DFT results

clean Cu(111), reaction MoCl5 → MoCl4* + Cl* at a full inhibitor layer of acetic acid (bound by AcOH → C2H3O2* + ½ H2; 6.7 per nm²), less one molecule per cell,, A = 1.48 nm² per cell; r2SCAN+rVV10 (remark: the inhibitors move aside, over an unknown barrier); reacting Mo-Cl distance at the transition state: 3.12 Å; reacting Cl-Cu distance at the transition state: 2.44 Å
bare W(110), reaction MoCl5 → MoCl4* + Cl* at a full inhibitor layer of benzotriazole (bound by benzotriazole → C6H5N3*; 2.0 per nm²), 1.48 nm² cell; r2SCAN+rVV10 (remark: an unconfirmed saddle; the inhibitors move aside, over an unknown barrier); reacting Mo-Cl distance at the transition state: 3.02 Å; reacting Mo-W distance at the transition state: 3.02 Å; reacting Cl-W distance at the transition state: 3.29 Å
clean Ru(0001), reaction MoO2Cl2 → MoO2Cl* + Cl* at a full inhibitor layer of (dimethylamino)trimethylsilane (bound by SiMe3(NMe2) → SiC5H14N* + ½ H2; 1.9 per nm²), A = 1.57 nm² per cell; r2SCAN+rVV10 (remark: the inhibitors move aside, over an unknown barrier); reacting Mo-Cl distance at the transition state: 2.79 Å; reacting Mo-Ru distance at the transition state: 2.56 Å; reacting Cl-Ru distance at the transition state: 2.56 Å
clean Mo(110), reaction MoO2Cl2 → MoO2Cl* + Cl* at a full inhibitor layer of acetylacetone (enol) (bound by Hacac → C5H7O2* + ½ H2; 3.3 per nm²), A = 1.54 nm² per cell; r2SCAN+rVV10 (remark: an unconfirmed saddle); reacting Mo-Cl distance at the transition state (shorter of two): 2.43 Å; reacting Mo-Cl distance at the transition state (longer of two): 3.57 Å
clean C54-TiSi2(001), reaction MoCl5 → MoCl4* + Cl* at a full inhibitor layer of acetic acid (bound by AcOH → C2H3O2* + H*; 3.2 per nm²), less one molecule per cell,, A = 1.57 nm² per cell; r2SCAN+rVV10 (remark: the slab has a lower form); reacting Mo-Cl distance at the transition state: 3.34 Å; reacting Mo-Si distance at the transition state: 2.56 Å; reacting Cl-Ti distance at the transition state: 2.49 Å